Computed values

| Crystal | Case | Theory | Remark | Core-level O 1s binding energy (from the vacuum level of the adsorbate-free surface, calibrated to one measured line) [eV] | Core-level O 1s binding-energy shift (relative to the substrate's own line) [eV] | Initial-state part of the O 1s shift (relative to the substrate's own line) [eV] | Final-state (screening) part of the O 1s shift (relative to the substrate's own line) [eV] |
|---|---|---|---|---|---|---|---|
| hydroxyl-covered monoclinic ZrO2(001) with a bridging OH density of 7.5 × 10¹⁴ cm⁻² | surface O atom (bonded to H and 2 Zr; accepting an H bond from O, donating an H bond to O; 0.2 Å below the adsorbate-free surface's top heavy atom) beside reacted acetic acid (split into C2H3O2 (on Zr) and H (on O)), areal coverage of 0.93 per square nanometer | r²SCAN ΔSCF on r²SCAN+rVV10 geometries | its lab check passed, but had no case like this; other products may be lower | 536.16 | 1.14 | 0.32 | 0.82 |